Simulation summary

## L12 AgCu$_{3}$ (111) (space group Pm$\bar{3}$m, cubic), 6.4 Å thick
r²SCAN results
E$_{vac}$ − E$_{F}$: 4.76 eV

## TiNbCo$_{6}$ (space group Fm$\bar{3}$m, cubic), zirconium at the titanium position, sublattice concentration 1/4
r²SCAN+SOC results
energy of substitution: 0.49 eV

## HfNi$_{2}$As$_{2}$ (11$\bar{2}$0) (space group P$\bar{3}$m1, trigonal), 5.9 Å thick
MS1 results
theoretical energy band gap: 0.00 eV

## Cs2TeCl4Br2 (space group I4/mmm), (101) surface, 12.2 Å film
rev-vdW-DF2 results
specific surface energy: 0.15 J/m2

## Nb3Mo4 (space group R-3)
vdW-DF2 results
remark: doubtful: it includes the strain energy of another functional's geometry
enthalpy of formation: -0.06 eV/atom

## ZrSi$_{2}$ (space group C2/c, monoclinic), arsenic at the silicon position (next to 2 Si and 6 Zr), sublattice concentration 1/20
GGA-PBEsol results
average DOS within approximately ±0.4 eV of the Fermi level: 0.311 states/eV per atom

## ScZr$_{2}$PdCu$_{2}$Al$_{3}$ (space group Amm2, orthorhombic), indium at the palladium position, sublattice concentration 1/4
SevenNet-l3i5 (machine-learned potential) results
energy of substitution: 2.32 eV

## CdClI (space group P21/m), sheet, 3 layers
HISS results
valence band maximum below the vacuum level: 7.40 eV

## Ag$_{7}$Al (space group P$\bar{1}$, triclinic), neutral native silver interstitial, Ag-rich environment, 24 atoms per supercell
r²SCAN+D3(BJ) results
defect formation energy: 2.37 eV

## Ca$_{6}$As$_{3}$O$_{2}$ (space group I4/mmm, tetragonal), neutral native calcium interstitial, supercell size: 33 atoms, reference: pure elements
r²SCAN+SOC results
remark: doubtful: it includes the strain energy of another functional's geometry
defect formation energy: -1.68 eV

## HfTi$_{2}$GeO$_{8}$ (space group Pmm2, orthorhombic), silicon at the germanium position, sublattice concentration 1/4
HSE results
theoretical max. energy gap near E$_{F}$: 3.374 eV
theoretical energy separation between the highest filled and lowest empty states: 3.374 eV

## ZnGeN$_{2}$ (11$\bar{2}$0) (space group R3m, rhombohedral), 8.0 Å thick
HSE results
theoretical minimum direct band gap: 1.416 eV
expt.: bulk ZnGeN2 (orthorhombic, Pna21): band gap = 3.3 eV

## Hf$_{2}$ZrC$_{2}$N (10$\bar{1}$0) (space group P$\bar{3}$m1, trigonal), 11.3 Å thick
r²SCAN results
specific surface energy: 3.96 J/m2

## Hf2ZrS4Se2, sheet
mBEEF results
valence band maximum below the vacuum level: 6.72 eV

## CaRh$_{2}$GaSi (space group I4mm, tetragonal)
BEEF-vdW results
average DOS within approximately ±0.4 eV of the Fermi level: 0.401 states/eV per atom

## chalcopyrite CuBSe$_{2}$ (110), 5.6 Å thick
GGA-PBEsol results
theoretical energy band gap: 0.64 eV

## CaRh$_{2}$Si$_{2}$ (space group I4/mmm, tetragonal), aluminum at the silicon position, sublattice concentration 1/10
optB88-vdW results
remark: doubtful: it includes the strain energy of another functional's geometry
energy of substitution: 0.19 eV

## Cs$_{2}$Sr$_{2}$PAs (space group P4mm, tetragonal), silicon at the arsenic position, 25% Si-doped
HSE results
remark: doubtful: differences from other cells or methods may come from unequal k-meshes, smearings or other settings
maximum local spin moment: 0.475 μB

## IrNi3Si4 (space group R3), neutral Ir vacancy, 32-atom cell, from the pure elements
AM05 results
remark: doubtful: it includes the strain energy of another functional's geometry
defect formation energy: 2.20 eV

## Ba$_{2}$AgPd$_{3}$Zn$_{4}$ (space group C222, orthorhombic)
r²SCAN results
K$_{0}$: 58 GPa

## In2STe2 (space group Fdd2), neutral Te vacancy, 30-atom cell, from the pure elements
SevenNet-0 (machine-learned potential) results
defect formation energy: 0.99 eV

## SrZrCu$_{10}$ (space group Pmmm, orthorhombic), zinc at the copper position (site 2 of 5), sublattice concentration 1/20
GGA-PBEsol results
average DOS within approximately ±0.4 eV of the Fermi level: 0.553 states/eV per atom

## Ga$_{3}$NPAs (space group Cm, monoclinic)
GGA-PBEsol results
average DOS within approximately ±0.4 eV of the Fermi level: 0.036 states/eV per atom

## YRhAl$_{4}$Ge$_{2}$ (space group R$\bar{3}$m, rhombohedral)
GGA-PBEsol results
elastic modulus C$_{33}$: 162.2 GPa
elastic modulus C$_{44}$: 59.08 GPa
Poisson's ratio from the Hill-averaged bulk and shear moduli: 0.272
aggregate compressional wave velocity V$_{P}$: 5.752 km s⁻¹
polycrystalline transverse sound velocity: 3.221 km s⁻¹
Debye temperature from elastic constants: 401.0 K

## NbVMoSi$_{2}$ (space group Cmmm, orthorhombic)
HISS results
theoretical energy band gap: 0.00 eV

## PdAl$_{3}$ (space group Pnma, orthorhombic), germanium at the aluminum position (9-fold site), sublattice concentration 1/24
SOGGA11 results
remark: doubtful: it includes the strain energy of another functional's geometry
energy of substitution: 0.41 eV

## AlS (space group C2/m, monoclinic)
rev-vdW-DF2 results
theoretical energy band gap: 1.47 eV

## Zr$_{4}$C$_{2}$TeSe (11$\bar{2}$0) (space group P$\bar{6}$m2, hexagonal), 8.7 Å thick
HSE results
E$_{vac}$ − E$_{F}$: 3.66 eV

## Au$_{2}$AgZn$_{4}$ (space group C2/m, monoclinic)
r²SCAN results
cell parameter a: 7.565 Å
b lattice parameter: 4.390 Å
unit-cell parameter c: 7.430 Å
calculated density: 10.88 g/cm3
mean NN distance: 2.598 Å
mean nearest-neighbour (NN) distance of gold for a coordination number of 11: 2.776 Å

## MnAl (space group Pm$\bar{3}$m, cubic), beryllium at the manganese position, 25% Be-doped
PBEsol+DMFT results
highest long-lived on-site d-electron moment in the paramagnetic (PM) phase: 1.511 μB
largest instantaneous d-shell magnetic moment: 2.318 μB

## TiSn$_{7}$O$_{16}$ (space group C2, monoclinic)
HSE results
theoretical energy band gap: 3.72 eV

## InGa5Al2N8 (space group P-4m2), P substituting for N (next to 1 Al and 3 Ga), 1 in 16
r²SCAN+rVV10 results
energy of substitution: 2.23 eV